DFT results

| Crystal | System | Method | Remark | Solute segregation energy, referenced to a substitutional site in bulk Ir (negative values favour segregation) [eV] |
|---|---|---|---|---|
| Th at the Σ9 (221)[1-10] symmetric tilt grain boundary in fcc Ir | substituting on the most compressed Ir site, one solute atom per 0.89 nm² | r²SCAN | this method missed its lab check | 0.02 |